Within PBEsol, manganese atom in place of aluminum at the Σ5 [001](310) symmetric tilt grain boundary in L12 Al3Sc (one solute atom per 1.06 nm²) (remark: not checked against measurements) is found to have an energy of the solute at its most stable segregation site minus that on a substitutional site in bulk Al3Sc of -1.32 eV.